First-principles data

Calculations on YZr2Au4Zn in R-3m with TM (remark: doubtful: it includes the strain energy of another functional's geometry) yield a formation energy of -0.5 eV per atom.
Calculations on Ca2FeBiO6 in C2/m, #12 with HSE06 (remark: not the ground state; doubtful: it includes the strain energy of another functional's geometry) yield a formation energy of -2.0 eV per atom.
Calculations on In2SeS in P2/m with r2SCAN (remark: doubtful: it relaxed to a cell whose proportions differ from the given one's by over 8%) yield a formation energy of -0.7 eV per atom.
With HSE06, we obtain for Hg2Cd2STe3 in Pmmm, #47 (remark: doubtful: it includes the strain energy of another functional's geometry) a formation energy of -0.2 eV per atom.
With LDA, we obtain for Ir3CuAl4 in I4/mmm (I4/mmm order with 50% unlike pairs) (remark: doubtful: it includes the strain energy of another functional's geometry) a formation energy of -0.8 eV per atom.
With LDA, we obtain for Ti4HfSiN2 in P-6m2, #187 a formation energy of -1.3 eV per atom.
With HSE06, we obtain for UNi4Al in F-43m, #216 a formation energy of -0.3 eV per atom.
Calculations on Hf2Ir2Co2InPb in P-4m2, #115 with TPSS yield a formation energy of -0.4 eV per atom.
Calculations on wurtzite HgSe with LDA yield a formation energy of -0.2 eV per atom. Measurements on HgSe (F-43m) find a formation enthalpy of -10.4 kcal/mol (298 K).
With PET-MAD-S 1.6 (machine-learned potential), we obtain for Cd5STe4 in C2/m a formation energy of -0.5 eV per atom.
With PBEsol, we obtain for CaCuOSe in P4/nmm, #129 a formation energy of -1.2 eV per atom.
Calculations on Y2Au2ZnHg2 in P-1 (P-1 order with 25% unlike pairs) with PBEsol yield a formation energy of -0.6 eV per atom.